titanium ruthenium aluminum nitride Ti4RuAlN2 (#187)
functional: DFT-PBEsol
lowest optical phonon at the zone centre (negative if imaginary): 67.44 cm⁻¹
resistivity from phonons at 300 K (in the basal plane): 43.29 μΩ cm
resistivity from phonons at 300 K (along c): 117.4 μΩ cm
electron-phonon coupling constant λ: 0.539
electrons' mean free path at 300 K: 3.259 nm

tantalum chromium ruthenium nitride Ta4CrRu3N4 (#107)
functional: mBEEF
volume: 11.5 Å³/atom

calcium ruthenium zinc boride CaRu2Zn2B (#123)
functional: DFT-r2SCAN
resistivity from phonons at 300 K (in the basal plane): 54.76 μΩ cm
resistivity from phonons at 300 K (along c): 49.21 μΩ cm
electron-phonon coupling constant λ: 0.517
electrons' mean free path at 300 K: 3.517 nm

Au5InSb (P4/mmm), on the lattice of Pd5InSb
functional: WC
density of states within about 0.2 eV of the Fermi level: 0.277 states/eV per atom